According to DFT-LDA, the neutral H interstitial (Hᵢ) in ordered AlAs₀.₂Sb₀.₈ (space group No. 82) (40 atoms/cell) has a calculated largest energy gap near the Fermi level of 0.841 eV and a calculated E_LUMO − E_HOMO of 0.000 eV. According to DFT (r2SCAN), BaLa₂Zn₃ (110) (space group No. 123) (10.7 Å thick film) has a WF of 2.7 eV. According to HSEsol+SOC, Zr₂Pt₂GaBi (110) (space group No. 122) (11.2 Å thick film) has a valence band maximum below the vacuum level of 4.1 eV. At the r2SCAN+D4 level, tricopper silicide (0001) (space group No. 194) (4.1 Å thick film) shows a surface energy per unit area of 1.5 J/m^2. According to DFT (r2SCAN), a (110)-cut slab of PdCuZnAl (thickness: approx. 11 Å) has a DOS within ~0.2 eV of EF of 0.306 states/eV per atom. According to DFT (PBEsol), Rh₂CuAl₈ (space group No. 12) has a lowest optical phonon frequency at Γ (imaginary shown as negative) of 94.37 cm^-1. According to DFT (r2SCAN), Cd on the Al site (Cd_Al) (site 2 of 2) in D022 niobium trialuminide (1-in-27 replacement) has a lattice parameter a of 3.839 angstrom, a unit-cell parameter c of 8.641 angstrom, a mean distance between the dopant and its 12 nearest neighbours of 2.858 angstrom and a ΔV/V (per-atom volumes) of 0.992 %. At the MACE-MPA-0 (machine-learned potential) level, Ba₂Sr₃Ca₄ (space group No. 12) shows an atomic volume of 51 Å³ per atom. According to hybrid DFT (HSE06), the neutral Si vacancy (V_Si) (site 1 of 7) in ordered Ge₁.₂₅Si₁.₇₅C (space group No. 1) (32-site supercell, all Δμ = 0 relative to the elemental phases) (remark: doubtful: it includes the strain energy of another functional's geometry) has a formation energy of 0.8 eV. At the DFT-LDA level, Si on the P site (Si_P) (site 2 of 4) in InGa₃P₃As (space group No. 8) (1-in-12 replacement) (remark: doubtful: it includes the strain energy of another functional's geometry) shows a substitution energy of 1.6 eV. According to hybrid DFT (HSE06), a (100) film of Nb2Se (about 14 Å thick, with Sb for the outermost Nb) has a calculated Eg of 0.0 eV. At the optB88-vdW level, N on the C site (N_C) (site 4 of 4) in Ti₂TaNbC₄ (space group No. 25) (1-in-16 replacement) shows a DOS within ~0.4 eV of EF of 0.304 states/eV per atom. At the DFT (PBEsol) level, MnRh₃Ga₂ (space group No. 164) (remark: without LO-TO splitting) shows a highest phonon wavenumber at q = 0 (without LO–TO splitting) of 253 cm^-1. At the DFT (PBEsol) level, Sc2GaAlAs4 (space group Amm2) shows a formation energy per atom of -0.5 eV atom⁻¹. According to DFT (r2SCAN), Fe on the Pb site (Fe_Pb) (site 2 of 2) in lead(II,IV) oxide (space group No. 55) (1-in-12 replacement) has a calculated E_LUMO − E_HOMO of 0.174 eV. According to HISS, Te on the Br site (Te_Br) in Ba₂CN₂Br₂ (space group No. 12) (1-in-8 replacement) has a calculated largest energy gap near the Fermi level of 3.020 eV, a calculated E_LUMO − E_HOMO of 1.736 eV, a total spin moment ms of the cell of 1 Bohr magnetons and a largest on-site spin moment of 0.679 Bohr magnetons.